DFT results

Task: estimate the MACE-MPA-0 (machine-learned potential) result for ordered Zn0.5Hg0.5S0.5Te0.5 (space group R3m).
Answer: c44 14.06 GPa, Poisson's ratio from the Hill-averaged bulk and shear moduli 0.332, longitudinal wave speed c_L in a polycrystal 3.298 km/s, polycrystalline transverse sound velocity 1.654 km/s and θ_D^el 181.3 K

Q: What does PBE+D3(BJ) give for ZrSe2 (zirconium diselenide) (space group P-3m1)?
A: The c44 is 15.21 GPa and the Poisson's ratio from the Hill-averaged bulk and shear moduli is 0.200.

Task: estimate the MACE-MPA-0 (machine-learned potential) result for RbLaGe2O6 (space group P4/mmm).
Answer: c44 133.2 GPa

Experimentally, Mn (A12, I-43m) has a longitudinal speed of sound of 5560 m/s. Experimentally, Mn (I-43m) has a Debye temperature of 400 K (calorimetric, heat capacity Debye fit). Experimentally, Mn (complex cubic, I-43m) has a transverse speed of sound of 3332 m/s (polycrystal). Experimentally, Mn (cubic) has a Poisson's ratio of 0.24.
Task: estimate the GGA-PBEsol result for Mn (manganese metal) (space group Fm-3m).
Answer: c44 195.1 GPa, Poisson's ratio from the Hill-averaged bulk and shear moduli 0.303, longitudinal wave speed c_L in a polycrystal 7.524 km/s, polycrystalline transverse sound velocity 4.000 km/s and θ_D^el 610.6 K

Task: estimate the SevenNet-l3i5+D3(BJ) (machine-learned potential) result for ordered Sn0.5Ge0.25Si0.25O2 (space group I-4).
Answer: c44 32.02 GPa, Poisson's ratio from the Hill-averaged bulk and shear moduli 0.372, longitudinal wave speed c_L in a polycrystal 6.241 km/s, polycrystalline transverse sound velocity 2.816 km/s and θ_D^el 435.2 K

Q: What does SevenNet-l3i5 (machine-learned potential) give for ordered NiGe0.25Si0.75 (space group R3)?
A: The c44 is 24.96 GPa.

As measured, InAs (F-43m) has a Poisson's ratio of 0.28 (polycrystal), a longitudinal speed of sound of 4.28 km/s and a transverse speed of sound of 2.35 km/s. As measured, InAs (sphalerite, F-43m) has a microindentation hardness of 330 kgf/mm² and a Debye temperature of 262 K (0 K).
Task: estimate the GGA-PBE result for 2H-indium(III) arsenide (remark: doubtful).
Answer: c44 20.11 GPa, Poisson's ratio from the Hill-averaged bulk and shear moduli 0.291, empirically estimated Vickers hardness 3.546 GPa, longitudinal wave speed c_L in a polycrystal 3.870 km/s, polycrystalline transverse sound velocity 2.102 km/s and θ_D^el 225.6 K

In experiments on ZrN (Fm-3m), the C44 is 138 GPa (rock salt), the Poisson's ratio is 0.25 and the Debye temperature is 515 K (calorimetric).
Task: estimate the GGA-PBE result for B1 zirconium mononitride.
Answer: c44 115.8 GPa, Poisson's ratio from the Hill-averaged bulk and shear moduli 0.255, longitudinal wave speed c_L in a polycrystal 7.875 km/s, polycrystalline transverse sound velocity 4.519 km/s and θ_D^el 650.2 K